Al5CuPtCa in Imm2, No. 44 / r²SCAN / calculated band gap in the presence of spin-orbit coupling: 0.00 eV
Ga3PdNb2 in P63/mmc, No. 194 / r²SCAN / bulk resistivity times mean free path along the axis where the product is largest: 35.2 ×10⁻¹⁶ Ω m²